When monoclinic nickel platinum telluride (NiPtTe₁₀) in #12 is calculated with PET-OMat-S (machine-learned potential), the ΔE_f is -0.12 eV per atom.